Calculated properties

formula  case  method  change in cation energy upon geometry optimization from the neutral structure [eV]  change in anion energy upon optimization from the neutral structure (anion rearranges) [eV]
gaseous [AlF3]2  name: aluminium trifluoride dimer  ωB97M-V//ωB97X-D3(BJ)  -1.33  -1.01